First-principles data

r2SCAN+rVV10 run on IrAt₃ in C2/m finished: density-of-states mass md* for holes = 2.0 m0, effective density of states in the valence band at 300 K = 7.1e+19 cm⁻³, energy offset between the first and second valence bands = 0.02 eV
r2SCAN+rVV10 run on Ag(NH₃)Br in P2₁/m finished: density-of-states mass md* for holes = 5.9 m0, effective density of states in the valence band at 300 K = 3.6e+20 cm⁻³, energy offset between the first and second valence bands = 0.00 eV
r2SCAN+rVV10 run on Hg₃(SO₄)₂(OH)₂·H₂O in C2/c finished: density-of-states mass md* for holes = 5.7 m0, effective density of states in the valence band at 300 K = 3.5e+20 cm⁻³, energy offset between the first and second valence bands = 0.00 eV
r2SCAN+rVV10 run on AgHgCl4 in P21/c finished: density-of-states mass md* for holes = 5.6 m0, effective density of states in the valence band at 300 K = 3.3e+20 cm⁻³, energy separation to the next valence band of the same spin = 0.10 eV